DFT (LDA) predicts that a 2D form of platinum ditelluride has a calculated band gap Eg of 0.66 eV.
revPBE gives Pb3HfZrTiO9 (space group P3m1) (+2% biaxial strain in the (0001) plane, other dimensions held) an average electron effective mass of 0.54 m0.
WC gives orthorhombic lanthanum tantalate (biaxial ε∥ = +2.4%, (001) plane) a strain energy of 10.95 meV/atom and an average of the two in-plane principal stresses (tension taken as positive) of 5.389 GPa.
r²SCAN+rVV10 gives MoWSe4 (space group P-6m2, #187) (biaxial ε∥ = +1.2%, (0001) plane) a strain energy of 4.417 meV/atom and an average of the two in-plane principal stresses (tension taken as positive) of 2.762 GPa.
HSE06@PBE gives wurtzite gallium arsenide (space group P6_3mc, #186) (uniaxial strain ε = -2.25% along [11-20]) a calculated band gap Eg of 1.31 eV. Measurements on unstrained GaAs (phase not stated) find a band gap of 1.4 eV (cesiated surface).
PET-OMat-S (machine-learned potential) predicts that Al2PBi (space group R3m, #160) (biaxial ε∥ = -0.75%, (11-20) plane) has a cell volume per atom of 26.3 Å3/atom.
DFT (LDA) gives Mo3WO12 (space group Pm, #6) an average electron effective mass of 0.92 m0.
DFT (PBE) predicts that Ta2SeS (space group P-6m2, #187) has a D(E) averaged from about 0.2 eV below to about 0.2 eV above EF of 0.649 states/eV per atom and a Fermi-surface average of vF of 5.238 10⁵ m/s.
DFT (PBE) predicts that LaLiSb2 (space group P4/nmm, #129) (remark: doubtful) has a D(E) averaged from about 0.2 eV below to about 0.2 eV above EF of 0.237 states/eV per atom.
MACE-MPA-0 (machine-learned potential) predicts that Cd2SnGeO6 (space group R3) (+2.4% biaxial strain in the (0001) plane) has a cell volume per atom of 13.0 Å3/atom.
DFT (PBEsol) gives SnSiO4 (space group I-4, #82) (at the lattice parameters of GeSiO4) a static εr of 5.6.
PET-MAD-S 1.6 (machine-learned potential) predicts that CaGeH4 (space group P-6m2, #187) (remark: doubtful: it relaxed to a cell whose proportions differ from the given one's by over 8%) has a frequency of the lowest Γ-point optical mode (negative values denote imaginary frequencies) of -661.7 cm^-1.